Simulation summary

## PtSiS, (100) film, ~9 Å thick, outermost S replaced by Se
N12-SX results
electron affinity χ: 4.37 eV

## La2Pd4InAl [P-3m1], (10-10) surface, 7.8 Å film
MS1 results
work function: 3.28 eV

## IrP2 [P21/c], (010) surface, 5.8 Å film
r2SCAN+D3(BJ)-ATM results
theoretical band gap: 0.66 eV
observed: bulk IrP2 (arsenopyrite, P21/c): optical gap 1.0 eV (powder, 295 K, approximate, diffuse reflectance)

## hexagonal BaZnCO₃F₂ [P6₃/m, no. 176], selenium at the fluorine position, 1/12 substitution
r2SCAN+D3(BJ)-ATM results
total spin magnetic moment of the cell: 1 μ_B
highest spin moment of any atom: 0.517 μ_B

## LaSc2Al3 [P4/mmm], (110) surface, 7.3 Å film
HSE12s+SOC results
theoretical band gap: 0.00 eV

## rhombohedral Li₂BaMg₂Si₂ [R-3m, no. 166], gold at the lithium position, 1/14 substitution
DFT-HSE06 results
density of states N(E) averaged over approximately EF ± 0.4 eV: 0.092 states/eV per atom

## tetragonal CaRuCuSi₂ [I-4m2, no. 119]
DFT-PBEsol results
elastic modulus C33: 190.8 GPa
elastic modulus C44: 75.75 GPa
isotropic Poisson ratio (VRH): 0.279
isotropic aggregate VP: 6.096 km s⁻¹
vt (polycrystal): 3.375 km s⁻¹
ΘD (elastic): 444.2 K

## CsYbI3 [Pnma], (001) surface, 8.3 Å film
BEEF-vdW results
remark: 4f levels left out
VBM depth below vacuum: 6.21 eV

## trigonal RuIr [P-3m1, no. 164]
WC results
density of states N(E) averaged over approximately EF ± 0.2 eV: 0.884 states/eV per atom
Fermi-surface average of vF: 5.155 10⁵ m/s

## rhombohedral Rb₄BeP₂ [R-3m, no. 166]
DFT-r2SCAN results
electron band mass: 0.32 m0

## tetragonal VNi₆In [P4/mmm, no. 123], neutral indium-on-nickel antisite (next to 8 Ni and 4 V), supercell of 32 atoms
HISS results
density of states N(E) averaged over approximately EF ± 0.4 eV: 0.496 states/eV per atom

## MgAl2O4 [Cmcm], H substituting for O (next to 4 Al), 1 in 40
DFT-HSE06 results
theoretical largest gap near EF: 4.957 eV
theoretical energy gap between occupied and unoccupied states: 2.060 eV
total spin magnetic moment of the cell: 1 μ_B
highest spin moment of any atom: 0.103 μ_B

## monoclinic Si₄Ge₃Sn [Cm, no. 8]
DFT-r2SCAN results
unit-cell edge length a: 6.923 Å
b: 3.998 Å
c lattice constant: 13.32 Å
density ρ: 4.106 g/cm^3
average distance from each atom to its closest neighbor: 2.407 Å
mean nearest-neighbour (NN) separation for germanium: 2.408 Å

## tetragonal Mg₁₂In₃Bi [P4/mmm, no. 123], copper at the magnesium position (site 1 of 5), 1/24 substitution
DFT-PBEsol results
remark: doubtful
density of states N(E) averaged over approximately EF ± 0.4 eV: 0.380 states/eV per atom

## orthorhombic HgZn₂Te₃ [Imm2, no. 44]
vdW-DF3-opt2 results
E_form: -0.28 eV per atom

## rhombohedral YPdAu₄ [R3m, no. 160]
r2SCAN+rVV10 results
remark: doubtful: it includes the strain energy of another functional's geometry
E_form: -0.56 eV per atom